DFT results

Formula & Symmetry & Method & Mean electronic permittivity \\
\hline
PdSr$_{2}$O$_{3}$ & Immm & r2SCAN & 5.07 \\
Ga$_{4}$HgAs$_{4}$Se & R3m & r²SCAN+rVV10 and r²SCAN & 11.77 \\